Simulation summary

formula; symmetry; case; theory; remark; result
Co₂Ge (dicobalt germanide); P4/nmm, #129; (001) face, 17.5 Å thick layer; DFT (r2SCAN); -; surface energy 1.15 J m⁻²
TaRuRhNi; Pmmm, #47; -; optB86b-vdW; -; density of states N(E) averaged over approximately E_F ± 0.4 eV 0.847 states/eV per atom
Cs₂Tl₃IBr₄; Cm, #8; -; PET-MAD-S 1.6+D3(BJ) (machine-learned potential); -; "G_VRH 3.55 GPa; aggregate Young's modulus Y (VRH) 9.81 GPa; maximum phonon frequency at Γ (simulation cell) 100.1 cm^-1; ΔH_mix relative to Cs₂Tl₃I₅ (C2/m) and Cs₂Tl₃Br₅ (C2/m) 3.468 meV per atom; Voigt-Reuss-Hill Poisson ratio ν_VRH 0.381; v_L (polycrystal) 1.873 km/s"
NiPt₃Si₄; Pm, #6; -; DFT (r2SCAN); -; cell volume per atom 14.3 Å^3/atom
TaGa₂Al; I4/mmm, #139; (100) face, 7.6 Å thick layer; DFT (PBEsol); -; density of states N(E) averaged over approximately E_F ± 0.2 eV 0.488 states/eV per atom
BaAl₄SeS₆; P1, #1; long dopant–dopant distance; hybrid DFT (HSE06); -; "lattice constant a 5.951 Å; cell length b 6.306 Å; lattice parameter c 15.12 Å; minimum Se–Se separation 5.071 Å"
HfNiGe₂; Pmn2₁, #31; (100) face, 3.9 Å thick layer; DFT (r2SCAN); -; E_vac − E_F 4.96 eV
La₃Pt₉ZnB₂; P3̄m1, #164; N-on-B substitution (NB), 1 out of 4; DFT (r2SCAN); -; density of states N(E) averaged over approximately E_F ± 0.4 eV 0.240 states/eV per atom
CaMg₈; I4/mmm, #139; Li-on-Mg substitution (LiMg) (next to 1 Ca and 11 Mg), 1 out of 24; r²SCAN+D3(BJ); -; density of states N(E) averaged over approximately E_F ± 0.4 eV 0.443 states/eV per atom
Sr2Cu3O5; Cmmm; (100) surface, 3.9 Å film; BLYP; doubtful: it includes the strain energy of another functional's geometry; surface energy 0.84 J m⁻²
Al₄CO₄ (aluminum tetraoxycarbide); Cmc2₁, #36; Cl-on-C substitution (ClC), 1 out of 4; TM; doubtful: it includes the strain energy of another functional's geometry; substitution energy 2.77 eV
BaPb₃; -; thin film exposing the (0001) face, ~14 Å thick, outermost Pb replaced by Sb; DFT (PBEsol); -; density of states N(E) averaged over approximately E_F ± 0.2 eV 0.601 states/eV per atom
CuAl2-type AgIn₂; -; -; hybrid DFT (HSE06); -; density of states N(E) averaged over approximately E_F ± 0.4 eV 0.336 states/eV per atom
MnPt₂Ag; P4/mmm, #123; neutral Ag antisite on the Mn site (AgMn), 32-atom simulation cell, with respect to the elemental phases; hybrid DFT (HSE06); doubtful: it includes the strain energy of another functional's geometry; E_f 1.94 eV
PtSSe; -; I-on-Se substitution (ISe) (site 3 of 4) in a sheet, 1 out of 12; DFT (LDA); doubtful: it includes the strain energy of another functional's geometry; substitution energy 0.44 eV
InAl3PAs3; P3m1; -; CHGNet 0.3.0+D3(BJ) (machine-learned potential); -; cell volume per atom 23.1 Å^3/atom
Na₄Cd₄AsP₃; P4̄3m, #215; -; hybrid DFT (HSE06); -; "m_h* (harmonic average over directions) 0.141 m₀; ΔH_mix relative to NaCdAs (F4̄3m) and NaCdP (F4̄3m) 2.323 meV per atom"
TaNb₂WS₈; R3m, #160; neutral S-site vacancy (VS) (site 6 of 8), 36-atom supercell; SCAN+rVV10; -; density of states N(E) averaged over approximately E_F ± 0.4 eV 0.469 states/eV per atom
CaPd2NiGa4; R-3m; (10-10) surface, 6.0 Å film; DFT (r2SCAN); -; E_vac − E_F 4.16 eV
Ge₁₁Si; R3, #146; neutral Si self-interstitial (Siᵢ), in the silicon-rich limit, using a cell of 48 atoms; r²SCAN+SOC; doubtful: it includes the strain energy of another functional's geometry; E_f 4.09 eV
ZrTiSn; P31m, #157; neutral Ti antisite on the Zr site (TiZr), 27-atom supercell; hybrid DFT (HSE06); -; density of states N(E) averaged over approximately E_F ± 0.4 eV 0.525 states/eV per atom
LiNbSe₃; R3̄, #148; -; MACE-MPA-0 (machine-learned potential); -; "elastic stiffness constant C44 13.10 GPa; maximum phonon frequency at Γ (simulation cell) 298.9 cm^-1; Voigt-Reuss-Hill Poisson ratio ν_VRH 0.280; v_L (polycrystal) 2.807 km/s; transverse wave speed c_T in a polycrystalline solid 1.552 km/s; elastic-constant Debye temperature T_D 182.2 K"
CdHg₂S₃; I4̄m2, #119; (100) face, 6.2 Å thick layer; DFT (r2SCAN); -; CBM depth below vacuum 4.48 eV
Cs3Rb2I5; C2/m; -; r²SCAN+rVV10+SOC; doubtful: it includes the strain energy of another functional's geometry; formation energy per atom -1.93 eV per atom